Calculated properties

Formula & Symmetry & System & Functional & Work function [eV] \\
\hline
TiTa$_2$Se$_4$(20$\bar{1}$) slab & C2/m, monoclinic & - & DFT-r2SCAN & 4.40 \\
FeCo$_2$B(120) slab & Pnma, orthorhombic & - & DFT-r2SCAN & 4.49 \\
Pt$_3$SnBi$_5$(001) slab & P2/m, monoclinic & - & DFT-r2SCAN & 4.01 \\
MgRh$_2$Ge(331) slab & Fm$\bar{3}$m, cubic & - & r²SCAN+rVV10 & 4.21 \\
SrZn(001) slab & Pnma, orthorhombic & - & DFT-r2SCAN & 2.70 \\
Ta$_2$V$_3$Os(11$\bar{2}$2) slab & P6$_3$/mmc, hexagonal & - & DFT-r2SCAN & 4.22 \\
MgNiSb$_2$(10$\bar{1}$0) slab & P$\bar{3}$m1, trigonal & NM calculation & DFT-r2SCAN & 4.38 \\
La3Ni & Pnma & (010) surface, no spin & r²SCAN+rVV10 & 2.79 \\
TiFeCoAl(110) slab & F$\bar{4}$3m, cubic & NM calculation & DFT-r2SCAN & 4.54 \\
Ca2MnPt2 & Immm & (001) surface & DFT-r2SCAN & 2.43 \\
U$_2$C$_2$Se(100) slab & C2/c, monoclinic & - & r²SCAN+rVV10 & 4.86 \\
ScHf$_6$N(20$\bar{1}$) slab & C2/c, monoclinic & - & DFT-r2SCAN & 4.36 \\
Ti$_6$C$_3$O$_2$(001) slab & C2/m, monoclinic & - & DFT-r2SCAN & 4.20 \\
ThNbGe$_2$(110) slab & Pnma, orthorhombic & - & r²SCAN+rVV10 & 3.76 \\
Nb5Se4 & I4/m & (310) surface & DFT-r2SCAN & 3.89 \\
MoTc2B & Cmcm & (011) surface & DFT-r2SCAN & 4.74 \\
RhAs & Pnma & (001) surface & DFT-PBEsol & 4.74 \\
GeIrSe(100) slab & P2$_1$, monoclinic & - & DFT-r2SCAN & 5.04 \\
YCoSn(201) slab & Pnma, orthorhombic & - & DFT-r2SCAN & 3.83 \\
Pd5AlP & P4/mmm & (111) surface & DFT-r2SCAN & 4.80 \\
ZrNiAs(101) slab & Pnma, orthorhombic & NM calculation & DFT-r2SCAN & 4.30 \\
CuPtSbS$_2$(010) slab & Cmc2$_1$, orthorhombic & - & r²SCAN+rVV10 & 4.94 \\
nevskite (BiSe) & - & (0001) facet & r²SCAN+D4 & 4.86 \\
GdZnIn & P63/mmc & (11-24) surface & DFT-r2SCAN & 3.60 \\